compound; symmetry; case; method; result
BaPtGaSn2; I4mm; Y substituting for Ba, 1 in 5; LDA+U; electronic density of states near the Fermi level (within about 0.4 eV) 0.321 states/eV per atom
Sn3Ge13; Cm; neutral Ge vacancy (site 4 of 13), 48-atom cell; DFT (PBEsol); electronic density of states near the Fermi level (within about 0.4 eV) 0.164 states/eV per atom
Hf9In2Al; P4/mmm; neutral Al-on-In antisite, 24-atom cell; DFT (PBEsol); electronic density of states near the Fermi level (within about 0.4 eV) 0.808 states/eV per atom
tetragonal SrAuCuGe2; I-4m2, #119; tin incorporated on the germanium sublattice, 1 in 10; r2SCAN-L; electronic density of states near the Fermi level (within about 0.4 eV) 0.333 states/eV per atom
rhombohedral MoCu5; R32, #155; -; r2SCAN meta-GGA; "electronic density of states near the Fermi level (within about 0.4 eV) 0.566 states/eV per atom; spin polarization near EF 19.99 %; maximum spin magnetic moment on a single atom 1.130 μ_B"
monoclinic Ti5N; C2/c, #15; -; r2SCAN meta-GGA; electronic density of states near the Fermi level (within about 0.4 eV) 0.820 states/eV per atom
cubic IrCoGa2; Fm-3m, #225; neutral hydrogen interstitial, 32-atom cell; DFT (PBEsol); "electronic density of states near the Fermi level (within about 0.4 eV) 0.478 states/eV per atom; spin polarization near EF 13.93 %; maximum spin magnetic moment on a single atom 0.529 μ_B"
monoclinic TiVSn2S8; C2/m, #12; neutral tin interstitial, 24-atom cell; DFT-LDA; "electronic density of states near the Fermi level (within about 0.4 eV) 0.424 states/eV per atom; spin polarization near EF 35.05 %; total spin magnetic moment of the cell 3.336 μ_B; maximum spin magnetic moment on a single atom 1.280 μ_B"